## In2 S3 in #12, (001) in-plane biaxial strain of +2%
r²SCAN results
longest distance from S to its first shell of neighbours: 2.848 Å
strain normal to the (001) plane: -1.029 %

## As1 In4 Sb3 in #25
DFT-LDA results
formation energy: -0.12 eV per atom

## B1 S1 in #160
r²SCAN+rVV10 results
volume: 13.7 Å³ per atom

## Mo4 Pt1 in #166
PET-MAD-S 1.6 (machine-learned potential) results
volume: 15.7 Å³ per atom

## Hg2 Mg1 Te4 Zn1 in #115
GGA-PBEsol results
hole mass (harmonic mean over directions): 0.085 m_e
shear modulus (Hill average): 14.94 GPa
Young's modulus (Hill average): 40.08 GPa
elastic constant C11: 67.47 GPa
elastic constant C12: 23.84 GPa

## Pt2CuAl in P4/mmm
r²SCAN-L results
density of states within about 0.2 eV of the Fermi level: 0.194 states/eV per atom
mean Fermi velocity: 5.919 10⁵ m/s

## Cu1 Si1 Te3 in #148
r²SCAN+D3(BJ) results
density: 6.201 g/cm³
mean distance to the nearest neighbour: 2.516 Å
lattice constant a: 6.776 Å
lattice constant c: 19.17 Å
mean distance from Cu to its 6 nearest neighbours: 2.745 Å

## S3 Se2 Te1 Zn6 in #157
r²SCAN results
lowest optical phonon at the zone centre (negative if imaginary): 59.46 cm⁻¹
mean lattice thermal conductivity at 300 K: 11.76 W/(m K)
lattice thermal conductivity across the c axis at 300 K: 11.90 W/(m K)
lattice thermal conductivity along the c axis at 300 K: 11.46 W/(m K)
mean lattice thermal conductivity at 300 K with a single isotope of each element: 12.22 W/(m K)